Calculated properties

- Li$_{10}$Rh$_{2}$H$_{7}$ in P3m1: r2SCAN calculated density 2.64 g/cm3, cohesive energy per atom 2.63 eV atom⁻¹, N(E$_{F}$) 0.149 per eV per atom
- CaMgTe$_{2}$ in R$\bar{3}$m: r2SCAN+rVV10 modulus of elasticity in shear 28 GPa, elastic modulus (E) 71 GPa
- Bi$_{2}$Be$_{3}$Cl$_{12}$(203) surface in Amm2: r2SCAN+rVV10 surface energy γ 0.12 J/m^2
- B2As in C2/m: HSE06 computed bandgap energy 2.32 eV
- Ba$_{2}$SnMo$_{2}$N$_{4}$ in P$\bar{1}$: r2SCAN calculated density 5.02 g/cm3, energy above the lowest-energy combination of other phases 166 meV/atom, cohesive energy per atom 4.85 eV atom⁻¹, N(E$_{F}$) 0.22 per eV per atom
- La$_{3}$Hf$_{4}$N$_{3}$ in R$\bar{3}$m: r2SCAN average volume per atom 19.1 A^3/atom
- CaMgFeTe$_{3}$ in Cc: r2SCAN highest magnetic moment on any atom 3.38 Bohr magnetons, spontaneous magnetization 0.00 T, energy change from FM to the most stable non-FM ordering -29 meV per magnetic atom
- HfTaN$_{3}$ in Pnma: r2SCAN calculated density 12.74 g/cm3, energy above the lowest-energy combination of other phases 87 meV/atom, cohesive energy per atom 7.20 eV atom⁻¹, N(E$_{F}$) 0.07 per eV per atom